{"compound": "parallel bilayer of Sb2Te3 in AbCaB AbCaB stacking", "system": "registry given bottom first, anions in caps", "method": "rev-vdW-DF2", "remark": "not checked against measurements", "interlayer shear mode of rigid layers [cm-1]": 10.0, "interlayer breathing mode of rigid layers [cm-1]": 21.0}